Calculated properties

compound & system & functional & remark & result \\
\hline
reduced-density amorphous InGaZnO₄ (ρ = 5.24 g cm⁻³) & 12 O atoms (those within 4 Å of the defect) at an O vacancy (charge 0; the missing O was bonded to 1 In, 1 Ga and 1 Zn; nearest metals In at 1.4 Å, Ga at 1.4 Å, Zn at 2.6 Å, Zn at 3.4 Å and Zn at 3.5 Å) & DFT (r2SCAN) & not checked against measurements; a learned potential made the glass & mean O 1s binding energy shift in the initial-state approximation, relative to the same atoms without the defect 0.12 eV \\
(101) surface of α-cristobalite SiO₂ with a single-silanol density of 4.9 nm⁻² & etch step (*O)3Si(SH) + HF(g) → (*O)2SiF(SH) + *OH (HF breaking the Si-O back bond), A_cell = 1.63 nm² & HSE06-D3(BJ)//r²SCAN+rVV10 with a CCSD(T) cluster correction & not checked against measurements & adsorption energy ΔE_ads of the unreacted species (more negative = more strongly bound) -0.51 eV; reaction energy from separated reactants to product 0.67 eV \\